Computed values

Task: estimate the HSE06 hybrid DFT result for B2NP (P-4m2).
Answer: heat of formation -0.40 eV atom⁻¹

Task: estimate the DFT-LDA result for B2Al4N3As3 (P3m1).
Answer: DOS within ~0.4 eV of E_F 0.192 states/eV per atom

Task: estimate the DFT-LDA result for orthorhombic BaSi2 (Pnma) (+0.5% uniaxial strain along [001]).
Answer: theoretical E_gap 0.81 eV
Experimentally, unstrained BaSi2 (Pnma) has a band gap of 1.3 eV.

Q: What does HSE06 hybrid DFT give for Ga7NAs6 (R3) (with the lattice vectors of Al7NAs6)?
A: The theoretical E_gap is 1.19 eV.

Q: What does DFT (PBEsol) give for HfCo2Si2 (I4/mmm) (under biaxial strain of +1% in the (110) plane) (remark: without LO-TO splitting)?
A: The top zone-centre optical mode is 516 cm-1.

Q: What does DFT (PBEsol) give for CdZn4S3Se2 (R3m) (on the lattice of MgZn4S3Se2) (remark: doubtful)?
A: The low-frequency dielectric constant is 9.5.

Task: estimate the PET-MAD-S 1.6 (machine-learned potential) result for HfRuN (P4/nmm).
Answer: G_VRH 170.2 GPa, E_Hill 420.7 GPa, elastic constant C11 517.4 GPa, elastic constant C12 200.2 GPa, elastic constant C13 135.9 GPa and elastic constant C33 433.3 GPa

Task: estimate the DFT (PBEsol) result for CrIn2SbO8 (Cmmm) (remark: without LO-TO splitting).
Answer: top zone-centre optical mode 749 cm-1

Task: estimate the r2SCAN-L result for WVTiSi6 (Fmm2) (remark: doubtful: it includes the strain energy of another functional's geometry).
Answer: heat of formation -0.25 eV atom⁻¹

Task: estimate the r2SCAN meta-GGA result for Be2HgPbTe4 (P3m1).
Answer: average volume per atom 30.3 Å^3/atom

Task: estimate the HSE06 hybrid DFT result for ordered GaP0.5Sb0.5 (R3m).
Answer: theoretical E_gap 0.28 eV

Task: estimate the MACE-MPA-0 (machine-learned potential) result for CdCu2GeSe3Te (Cm) (+0.5% [010] uniaxial strain).
Answer: softest optical mode frequency at q = 0 (negative if unstable) 45.60 cm-1